- Σ3 (111)[1-10] symmetric tilt CSL boundary in CsCl-type NiAl with Ni substituted by P, area per solute atom of 0.57 nm²: DFT (r2SCAN) (remark: not checked against measurements) E_seg,min (from a substitutional site in bulk NiAl, negative if bound) -1.48 eV